Calculated properties

Q: What does HSE06+SOC give for mobile holes (h⁺) in In2P4Sr3 [Pnnm, no. 58]?
A: The highest power factor over relaxation time (300 K) is 6.2 ×10¹⁰ W/(m K² s), the highest power factor over relaxation time (600 K) is 17 ×10¹⁰ W/(m K² s) and the highest power factor over relaxation time (900 K) is 31 ×10¹⁰ W/(m K² s).

Task: estimate the r²SCAN+SOC result for free carriers (electrons) in PtS8Ti3 [R-3m, no. 166] (remark: The undoped crystal's own electrons and holes change the coefficient by 10 μV/K or more up to 10¹⁸ per cm³ at 300 K, up to 10¹⁹ at 600 K and up to 10²⁰ at 900 K, and the second set's often at heavier doping and lower temperature too. Those values, of which some even have their sign reversed, hang on the gap, and on giving electrons and holes the same relaxation time. r2SCAN usually makes a gap too narrow. HSE06 gives these bands a gap of 0.74 eV).
Answer: highest power factor over relaxation time (with a coefficient of at least 100 microvolt per K, 300 K) 17 ×10¹⁰ W/(m K² s)